Crystal & Symmetry & System & Theory & Remark & Result \\
\hline
tetragonal LaCu$_4$P$_3$ & P4/nmm, No. 129 & r2SCAN structure & r²SCAN with spin–orbit coupling + Boltzmann transport with a constant mean free path & the same calculation in r2SCAN missed its lab check; a component's sign depends on the scattering that is assumed & ordinary Hall coefficient R$_0$ at 295 K in a weak field parallel to a (negative for electron-like carriers) 15.9 ×10⁻¹⁰ m³/C; weak-field ordinary Hall constant at 295 K for a c-axis field (positive if hole-like) 2.94 ×10⁻¹⁰ m³/C; direction-averaged initial slope dρ_H/dB of the ordinary Hall resistivity at 295 K (negative if electron-like) 11.6 ×10⁻¹⁰ m³/C \\
isolated neutral V–Os diatomic system & - & lowest electronic state found, relative to the separate atoms & scalar-relativistic MP2 & not checked against measurements; lacks spin-orbit coupling, which matters here; less sure, as one determinant describes the pair poorly; far from CCSD(T), as second order isn't enough & interaction energy at a separation of 1.8 Å -5.562 eV \\
monocation [VO(H$_2$O$_2$)(O$_2$)(H$_2$O)$_3$]⁺ in water solution & - & pentagonal bipyramidal, singlet, ligand bound by 2 O and 1 OH, protonated at O and coordinated O; ligand, in any protonation state: peroxide & B3LYP-D4/C-PCM with 12 explicit outer waters & - & average distance between V and the ligand's coordinating O 1.855 Å; mean bond length from V to the ligand's OH 2.210 Å; average V–O(oxo) bond length 1.581 Å; mean bond length ⟨V–O$_w$⟩ 2.114 Å; hydrogen-bond number N$_{HB}$ (donor: solute, acceptor: outer waters) 7; no. of H-bonds accepted from outer H₂O 2 \\
interstitial O in a non-crystalline In-Ga-Zn mixed oxide (In:Ga:Zn = 3:2:1 by moles of metal) & - & at a site where it rests at charge 0 as a peroxide ion, with O bonded to In at 2.13 Å, In at 2.27 Å, and O bonded to In at 2.23 Å, In at 2.25 Å, In at 2.34 Å & HSE & a learned potential made the glass; not checked against measurements, and a related check on crystals missed; a single hole may be bound too weakly; one site in one model & acceptor level (-1/0) below E$_c$ 0.66 eV; double acceptor level (-2/-1) below E$_c$ 1.33 eV; acceptor level (-1/0) above E$_v$ 1.80 eV; double acceptor level (-2/-1) above E$_v$ 1.13 eV \\
cubic cobalt disilicide & Fm$\bar{3}$m, No. 225 & freestanding 1.13 nm thick membrane with (110) surface orientation, made, 6 atomic layers, 300 K, current along [001] & RPBE on rescaled r²SCAN geometries & not checked against measurements & ballistic conductance per unit width at E − E$_F$ = -0.2 eV 6.04 G₀/nm; ballistic conductance per unit width at E − E$_F$ = -0.1 eV 5.18 G₀/nm; ballistic conductance per unit width at E − E$_F$ = +0.1 eV 7.04 G₀/nm; ballistic conductance per unit width at E − E$_F$ = +0.2 eV 8.27 G₀/nm \\
gas-phase reaction AlH(CH3)Cl → Al(CH2)Cl + H2 & - & - & PBE0-D3(BJ) & the same calculation in ωB97M-V missed its lab check on main-group barriers; the saddle lies below the separated products & Eyring activation enthalpy at 298 K (single step) 301.7 kJ/mol; S(TS) − S(reactants) at 298 K and 1 bar, single step -12 J/(mol K) \\
ZnInGaO4 & R3m & Au on Ga's site, ordered model, neutral, 1e20 defects/cm³, 300 K, relaxation-time approximation & r²SCAN + T-matrix and Boltzmann transport & this method missed its lab check; the real, disordered material conducts heat much less well & phonon frequency f_50 at 50% of the accumulated κ$_{ph}$ 1.3 THz; phonon mean free path (MFP) at which cumulative κ reaches 50% of the total 240 nm \\
clean (0001) surface of ruthenium & - & surface Ru atom (bonded to 9 Ru, and to C and W of the adsorbate; level with the adsorbate-free surface's top heavy atom; one of 2 alike) beside reacted W(CO)6 (split into C5O5W (on Ru) and CO (on Ru)), coverage 0.99 per nm² & RPBE ΔSCF on r²SCAN+rVV10 geometries & its lab check passed, but had no case like this; other products may be lower & binding energy of the Ru 3d5/2 photoemission line (zero at the Fermi level, calibrated using one measured line) 279.73 eV; Ru 3d5/2 binding energy shift relative to the substrate peak -0.27 eV \\
N on O's site in amorphous In-Ga oxide (In:Ga = 2:1) & - & at an O site originally bonded to Ga at 1.92 Å, Ga at 1.93 Å, In at 2.12 Å, In at 2.17 Å & HSE & a learned potential made the glass; not checked against measurements, and a related check on crystals missed; a single hole may be bound too weakly; one site in one model & effective U parameter (correlation energy) -0.55 eV \\
the gas-phase dissociation guan⁻ → (CH3)2CHNCNCH(CH3)2 + NMe2⁻ & - & parent molecule: the neutral radical of the N,N'-diisopropyl-2-dimethylamidoguanidinato ligand & ωB97M-V//ωB97X-D3(BJ) & not checked against measurements & ΔE of dissociation at 0 K 2.33 eV \\
Σ3(55$\bar{1}$)/(117)[1$\bar{1}$0] asymmetric tilt GB in bcc W & - & - & r²SCAN & this method missed its lab check & grain boundary energy per unit area 2.033 J m-2; interfacial excess volume per unit area 0.23 Å \\
reaction Rh(acac)3* → Rh(CH3C(O)CHC(CH2)O)(acac)2* + H* on Rh(111) precovered with 7.6 H per nm² & - & 1.57 nm² cell, acac: acetylacetonate & harmonic transition-state theory on rev-vdW-DF2 & this method missed its lab check on clean surfaces' barriers; may be too fast, as any rise to the separated fragments isn't counted & log10 k$_{fwd}$ (s⁻¹) at 200 °C 8.0; log10 k$_{fwd}$ (s⁻¹) at 300 °C 8.9; log10 k$_{fwd}$ (s⁻¹) at 400 °C 9.5 \\